r2SCAN+rVV10 on rev-vdW-DF2 geometries predicts that an ordered monolayer of the carboxylic acid C12H24O3 (R-COOH → RCOO* + ½ H2, R = 11-hydroxyundecyl) on clean molybdenum (110) surface (4.77 molecules per nm², 1 per cell) (remark: not checked against measurements) has a work function of the uncoated surface of 4.76 eV.
r2SCAN+rVV10 on rev-vdW-DF2 geometries gives an ordered monolayer of the amine C6H7N (R-NH2 → RNH2*, R = phenyl) on clean copper (111) surface (4.55 molecules per nm², 2 per cell) (remark: not checked against measurements) a work function of the uncoated surface of 4.95 eV.
r2SCAN+rVV10 on rev-vdW-DF2 geometries gives an ordered monolayer of the thiol C18H38S (R-SH → RS* + ½ H2, R = octadecyl) on clean silver (111) surface (4.63 molecules per nm², 1 per cell) (remark: not checked against measurements) a work function of the uncoated surface of 4.53 eV.